First-principles data

We ran B3LYP-D4/C-PCM on the first transition state in the aqueous cleavage of the Al-Sb bond of Al(OH)2(H2O)-SbH2 (a cluster model of AlSb) by OH⁻ (3 further explicit waters, etchant at 1 mol/L, hydrolysis; at this point: Al-Sb breaks) and found that its d(Al–Sb) for the bond to the leaving group is 3.574 angstrom and its absolute value of the imaginary frequency is 36 1/cm.
When the first intermediate in the aqueous oxidation of the Al-Sb bond of Al(OH)2(H2O)-SbH2 (a cluster model of AlSb) by H2O2 (3 further explicit waters, etchant at 1 mol/L, multistep oxidation; at this point: with the bond whole and a new group other than water on the metal) is calculated with B3LYP-D4/C-PCM, the d(Al–Sb) for the bond to the leaving group is 2.692 angstrom.
When the first transition state in the aqueous cleavage of the Al-Sb bond of Al(OH)2(H2O)-SbH2 (a cluster model of AlSb) by acid hydrolysis with H3O⁺ (3 further explicit waters, etchant at 1 mol/L, hydrolysis; at this point: Al-Sb breaks) is calculated with B3LYP-D4/C-PCM, the d(Al–Sb) for the bond to the leaving group is 3.590 angstrom and the absolute value of the imaginary frequency is 109 1/cm.
We ran B3LYP-D4/C-PCM on the intermediate in the aqueous cleavage of the Al-Sb bond of Al(OH)2(H2O)-SbH2 (a cluster model of AlSb) by acid hydrolysis with H3O⁺ (3 further explicit waters, etchant at 1 mol/L, hydrolysis; at this point: with the bond broken and no new group other than water on the metal) and found that its d(Al–Sb) for the bond to the leaving group is 4.545 angstrom.